crystal & symmetry & case & functional & remark & electron affinity [eV] \\
\hline
CuBiS2 & R-3m & (11-20) surface, 10.4 Å film & HSEsol & - & 4.14 \\
RbPS3 & Immm & (110) surface, 10.7 Å film & DFT (LDA) & - & 3.35 \\
Ag2HgGeS3Se & Cm & (010) surface, 4.0 Å film & DFT-r2SCAN & - & 3.98 \\
BaTlAs & P3m1 & (11-20) surface, 6.9 Å film & HISS+SOC & - & 2.57 \\
YO$_{2}$(010) surface & C2/m & film thickness 9.3 Å & DFT-PBEsol & - & 1.29 \\
BaCaBiBr(10-11) surface & R-3m & film thickness 13.5 Å & DFT-PBEsol & - & 2.02 \\
In$_{2}$Ga$_{2}$N$_{3}$As(11-20) surface & R3m & film thickness 8.9 Å & DFT-HSE06 & doubtful: this k-mesh is coarse for a metal & 4.48 \\
PtS$_{2}$ (platinum disulfide) & Pbca & free-standing 2D crystal, 3-layer slab & TPSS & - & 3.83 \\
SrZnAsF & - & film, in (100) orientation,, ca. 8 Å thick, outermost arsenic exchanged for bismuth & DFT-r2SCAN & - & 2.53 \\
PbSnS$_{2}$(010) surface & C2/m & film thickness 16.4 Å & DFT-r2SCAN & doubtful: the cells may differ in a second way, such as a distortion that only some of them made, so their differences needn't come from the stated change & 3.42 \\
BaSrMgAs$_{2}$(010) surface & Cmc2$_{1}$ & film thickness 17.3 Å & DFT-PBEsol & - & 1.96 \\
Mg2Zn3S5 & Imm2 & (100) surface, 5.8 Å film & DFT (LDA) & - & 3.57 \\
InAlSe$_{2}$(100) surface & C2/c & film thickness 12.0 Å & r²SCAN+rVV10 & - & 5.26 \\
YI$_{3}$ (yttrium iodide) & - & substitutional hafnium impurity at the yttrium site (Hf$_{\mathrm{Y}}$) in a sheet, 1 in every 8 substituted & HSEsol & - & 3.42 \\
Sr$_{2}$OsH$_{6}$(110) surface & Fm-3m & film thickness 10.7 Å & DFT-r2SCAN & - & 1.72 \\
MgCdTe$_{2}$(110) surface & Pmc2$_{1}$ & film thickness 4.0 Å & DFT-PBEsol & - & 3.29 \\